Computed values

Crystal & Space group & Theory & Result & expt. \\
\hline
Lu₆Ir₇Ga₁₆ intermetallic & No. 225 & r2SCAN & mass per unit volume 11.97 g/cm^3; cohesive energy Ec 4.88 eV/atom; electronic density of states at the Fermi level N(EF) 0.22 per eV per atom & - \\
Sc₃Ta₂TlB₈Bi & No. 156 & r2SCAN & mass per unit volume 8.68 g/cm^3; formation energy with respect to competing phases 127 meV/atom; cohesive energy Ec 6.20 eV/atom; electronic density of states at the Fermi level N(EF) 0.23 per eV per atom & - \\
scandium tantalum cobalt antimonide (ScTaCo₂Sb₂) & No. 122 & r2SCAN & mass per unit volume 9.17 g/cm^3; formation energy with respect to competing phases -62 meV/atom; cohesive energy Ec 5.02 eV/atom & - \\
Sc6Ge7Br14Cl18 & P3 & r²SCAN+rVV10 & mass per unit volume 3.23 g/cm^3; cohesive energy Ec 3.76 eV/atom & - \\
Sc₂Zr₅GeS₁₄ & No. 2 & r2SCAN & mass per unit volume 3.40 g/cm^3; cohesive energy Ec 5.43 eV/atom & - \\
ZnIn₂SiN₄ & No. 31 & r2SCAN & mass per unit volume 6.17 g/cm^3; formation energy with respect to competing phases 36 meV/atom; cohesive energy Ec 4.25 eV/atom & - \\
magnesium niobium tungsten oxide (MgNbWO₆) & No. 18 & r²SCAN+U & mass per unit volume 6.49 g/cm^3; formation energy with respect to competing phases 20 meV/atom & - \\
nickel ruthenium oxide (Ni₁₃RuO₁₄) & No. 148 & r²SCAN+U & mass per unit volume 6.97 g/cm^3; formation energy with respect to competing phases 79 meV/atom & - \\
thulium iron garnet (Tm₃Fe₅O₁₂) & - & r²SCAN+U+rVV10 & mass per unit volume 7.08 g/cm^3; formation energy with respect to competing phases 17 meV/atom & density = 6.94 g/cm³ (garnet, X-ray density) \\
calcium silver germanide (CaAgGe) & No. 62 & r2SCAN & mass per unit volume 5.67 g/cm^3; formation energy with respect to competing phases 40 meV/atom; cohesive energy Ec 3.44 eV/atom; electronic density of states at the Fermi level N(EF) 0.46 per eV per atom & - \\
thallium niobium oxide (Tl₂Nb₄O₁₁) & No. 15 & r²SCAN+rVV10 & mass per unit volume 7.37 g/cm^3; formation energy with respect to competing phases -12 meV/atom; cohesive energy Ec 6.33 eV/atom & - \\
Hf₄AsN₄Te & No. 187 & r2SCAN & mass per unit volume 10.25 g/cm^3; cohesive energy Ec 6.57 eV/atom; electronic density of states at the Fermi level N(EF) 0.141 per eV per atom & - \\
KAgZrSeS₂ & No. 11 & r2SCAN & mass per unit volume 4.33 g/cm^3; formation energy with respect to competing phases -19 meV/atom; cohesive energy Ec 4.34 eV/atom & - \\
LaAlTe & Cmcm & r²SCAN+rVV10 & mass per unit volume 5.67 g/cm^3; formation energy with respect to competing phases 158 meV/atom; cohesive energy Ec 4.59 eV/atom; electronic density of states at the Fermi level N(EF) 0.34 per eV per atom & - \\
strontium zirconium nitride (Sr₃Zr₄N₇) & No. 11 & r2SCAN & mass per unit volume 6.04 g/cm^3; formation energy with respect to competing phases 19 meV/atom; cohesive energy Ec 6.01 eV/atom; electronic density of states at the Fermi level N(EF) 0.14 per eV per atom & - \\
Mn(NO₃)₂ & No. 205 & r²SCAN+rVV10 & mass per unit volume 2.73 g/cm^3; formation energy with respect to competing phases 115 meV/atom; cohesive energy Ec 4.08 eV/atom & Mn(NO3)2 (phase not stated): density = 2.2 g/cm³ \\
scandium vanadium nitride (Sc₂VN₃) & No. 139 & r2SCAN & mass per unit volume 4.80 g/cm^3; cohesive energy Ec 6.34 eV/atom; electronic density of states at the Fermi level N(EF) 0.085 per eV per atom & - \\
NdBe2BN3H & Ama2 & r2SCAN & mass per unit volume 4.62 g/cm^3 & - \\
AgNiO2 & Pmmn & r2SCAN & mass per unit volume 7.60 g/cm^3; cohesive energy Ec 4.02 eV/atom; electronic density of states at the Fermi level N(EF) 0.179 per eV per atom & - \\
tetragonal NiCr₂O₄ & - & r²SCAN+U & mass per unit volume 5.21 g/cm^3; formation energy with respect to competing phases 23 meV/atom & NiCr2O4 (spinel, Fd-3m): density = 5.27 g/cm³ \\
Ca₄Si₃B₁₈ & No. 119 & r2SCAN & mass per unit volume 2.49 g/cm^3; formation energy with respect to competing phases 46 meV/atom; cohesive energy Ec 5.76 eV/atom; electronic density of states at the Fermi level N(EF) 0.11 per eV per atom & - \\
HfCoRuGa & F-43m & r2SCAN & mass per unit volume 11.89 g/cm^3; formation energy with respect to competing phases 18 meV/atom; cohesive energy Ec 5.60 eV/atom; electronic density of states at the Fermi level N(EF) 0.08 per eV per atom & - \\
lanthanum indium oxide (La₃InO₆) & No. 36 & r²SCAN+rVV10 & mass per unit volume 6.40 g/cm^3; formation energy with respect to competing phases 42 meV/atom; cohesive energy Ec 6.50 eV/atom & - \\
lanthanum silver selenide (LaAgSe) & No. 194 & r2SCAN & mass per unit volume 7.18 g/cm^3; formation energy with respect to competing phases 264 meV/atom; cohesive energy Ec 4.35 eV/atom; electronic density of states at the Fermi level N(EF) 0.20 per eV per atom & - \\